Calculated properties

Task: estimate the r²SCAN result for Ta2PtGa3 in P63/mmc.
Answer: interband ε_2 at 0.5 eV 62, interband ε_2 at 0.75 eV 45, interband ε_2 at 1 eV 33, interband ε_2 at 1.25 eV 35, interband ε_2 at 1.5 eV 23 and interband ε_2 at 2 eV 17

Task: estimate the r2SCAN+rVV10 result for C₂H₆AlBr₃Te in Pbcm.
Answer: per-atom electron population of the occupied Al(3p) states 1.6, per-atom electron population of the occupied C(2p) states 3.5, DOS-weighted average of E − E_VBM over occupied C 2p states -4.23 eV, per-atom electron population of the occupied H(1s) states 0.6, DOS-weighted average of E − E_VBM over occupied H 1s states -4.83 eV and per-atom electron population of the occupied Te(5s) states 1.7